Simulation summary

amorphous In-Zn-O with In:Zn = 5:1, O atom (bonded to 3 In and 1 Zn at 2.04 to 2.28 Å), quenched, defect-free, sample ID 6; r2SCAN with semicore states (remark: such values missed their lab check; a learned potential made the glass); NQCC C_Q for ¹⁷O -3.07 MHz
F/Si(100)-(2×1) (1 ML, one F per dimer atom), C atom (bonded to H, 2 C and Hf; one of 5 alike) of intact adsorbed HfCp(NMe2)3, adsorbed at a surface density of 0.85 × 10¹⁴ per cm²; r2SCAN ΔSCF on r2SCAN+rVV10 geometries (remark: its lab check passed, but had no case like this; partly dissociated, with a bond stretched by over 18%; at best metastable, as a reacted form is lower); C 1s BE (vs. E_vac of the adsorbate-free surface, one-point calibration to experiment) 290.57 eV
gaseous InMe2(OMe), name: methoxodimethylindium; binary-encounter-Bethe (BEB) theory on G0W0 levels//ωB97X-D3(BJ) (remark: not checked against measurements); total electron-impact ionization cross section Q_ion(70 eV) 16.1 Å²; total electron-impact ionization cross section Q_ion(100 eV) 15.8 Å²; total electron-impact ionization cross section Q_ion(200 eV) 12.9 Å²; total electron-impact ionization cross section Q_ion(500 eV) 7.78 Å²; total electron-impact ionization cross section Q_ion(1000 eV) 4.78 Å²
CH₃* dissociating to CH₂* + H* on Al/Cu-terminated η2-CuAl(001) (b < c < a); r2SCAN+rVV10//rev-vdW-DF2 (remark: not checked against measurements); surface reaction energy ΔE, each adsorbate in its own cell 0.65 eV
the gas-phase ligand exchange SiH2I2 + Si(CH3)3(N(CH3)2) → SiHI2N(CH3)2 + SiH(CH3)3; PBE0-D3(BJ)//ωB97X-D3(BJ) (remark: not checked against measurements); molar reaction enthalpy Δ_rH at T = 298 K -17.8 kJ mol⁻¹
F-decorated O vacancy near the interface of amorphous HfO₂ on amorphous SiO₂, 5.5 Å deep in a-SiO₂, measured from interface 1; HISS (remark: one site in one model; not checked against measurements); F binding energy at fixed charge state q = +1 (free-atom reference, positive = bound) 6.52 eV; F binding energy at fixed charge state q = 0 (free-atom reference, positive = bound) 2.64 eV; binding energy of F relative to a free F atom (positive if bound), Fermi level at the VBM of amorphous HfO₂ 3.97 eV; binding energy of F relative to a free F atom (positive if bound), Fermi level at midgap of amorphous HfO₂ 4.65 eV; dissociation energy for release of a free F atom, E_F = E_CBM of a-HfO₂ 4.63 eV
amorphous In-Zn-O with In:Zn = 1:1, Zn atom (bonded to 4 O; 3.64 Å from the defect) at interstitial H (charge -1; as H on metal; nearest metals In at 1.8 Å, In at 2.7 Å, Zn at 2.9 Å, In at 2.9 Å and Zn at 3.5 Å); r²SCAN (remark: such values missed their lab check; a learned potential made the glass; the structure isn't a minimum in HSE06; usually not the lowest form at this charge; the sign means little, as η is near 1); ⁶⁷Zn quadrupolar coupling constant C_Q -7.6 MHz; electric-field-gradient (EFG) asymmetry η 0.99
bixbyite indium(III) oxide, substitutional vanadium on the In site, 0 charge state, total spin 1, In site with 6 bonds to O averaging 2.19 Å, approximate point group C2; DD-PBE0 on HSE06 geometries; total indium spin population 0.03 electrons; total oxygen spin population 0.08 electrons; total vanadium spin population 1.89 electrons